DFT results

hexagonal LiBaBi (P6_3/mmc, hexagonal) was studied in BLYP, where its directionally averaged hole effective mass (harmonic mean) equals 0.162 mₑ.
Within r2SCAN+rVV10, orthorhombic SrYCuSe3 (Cmcm, orthorhombic) is found to have a directionally averaged hole effective mass (harmonic mean) of 0.505 mₑ.
triclinic HfZrTiTeS5 (P1, triclinic) was studied in HSEsol+SOC, where its directionally averaged hole effective mass (harmonic mean) equals 0.317 mₑ.
Within PBEsol+D3+SOC, trigonal AsSeI (P3m1, trigonal) is found to have a directionally averaged hole effective mass (harmonic mean) of 0.645 mₑ.
rhombohedral MgGa4P4S (R3m, rhombohedral) was studied in DFT-r2SCAN, where its directionally averaged hole effective mass (harmonic mean) equals 0.293 mₑ.
tetragonal ScAl5N6 (P-4m2, tetragonal) was studied in MS1 (remark: doubtful), where its directionally averaged hole effective mass (harmonic mean) equals 1.257 mₑ.
Ba2MgSeO6 (Fm-3m) was studied in DFT-r2SCAN (remark: doubtful), where its directionally averaged hole effective mass (harmonic mean) equals 1.402 mₑ.
Within DFT-r2SCAN, monoclinic BaCa2I2Br4 (C2, monoclinic) (remark: doubtful) is found to have a directionally averaged hole effective mass (harmonic mean) of 3.262 mₑ.